Computed values

With ωB97M-V/C-PCM//B3LYP-D4, we obtain for the aqueous cleavage of the Si-O bond of Si(OH)2-O in the ring Si(OH)2O(SiH2O)4 (a cluster model of SiO2) by OH⁻ with N(CH3)4⁺ (3 more waters included explicitly, 1 mol dm⁻³ etchant with its components already associated, proceeds associatively) (remark: this method missed its lab check; the change with temperature is unreliable) a base-10 logarithm of the per-bond Eyring rate in s⁻¹ at 80 °C and a pre-associated etchant concentration of 1 mol L⁻¹ of 4.9.
With r2SCAN + Landauer transport, we obtain for molybdenum substituting for Al at the (211) twin boundary in θ-CuAl$_2$ (solute concentration per unit boundary area: 1.36 nm⁻²) (remark: this method missed its lab check on pure metals' clean boundaries; may include another fault beside the boundary; may not be converged) a RA_doped − RA_clean of 0.115 fΩ m², an area-specific resistance of 1.03 fΩ m², a mean electron reflectivity of 49.5 % and a Landauer conductance per unit cross-sectional area of 0.4809 ×10¹⁵ S/m².
With PBE0-D3(BJ)//ωB97X-D3(BJ) (ωB97X-V for some structures), we obtain for the gas-phase oxidative addition Ni(CO)3 + N2H4 → Ni(NH2)2(CO)3 (remark: the same calculation in ωB97M-V missed its lab check on transition metals' reaction enthalpies; a species has a lower, rearranged form; a species is a high-lying triplet, not what would really form) a reaction enthalpy ΔH$_r$ (298 K) of 112.7 kJ/mol.
Calculations on the reaction La-O + H2O → La-OH + H-O of one molecule with one La-O bond in amorphous La2O3 (at one 2.34 Å bond picked as typical, with the attacked La bonded to 7 O, and the leaving O to 4 La at angles of 96°, 102° and 102° to the bond, in the product) with r2SCAN+rVV10 (remark: a learned potential made the glass; other bonds change too; the attacked bond doesn't fully break; the search may have missed a lower form) yield a Bader charge on the attacked La atom of 2.08 e, a Bader charge of the leaving oxygen of -1.39 e, a net Bader charge on the reacting molecule's O of -1.36 e and an AIM charge on the hydrogen atom being transferred of 0.61 e.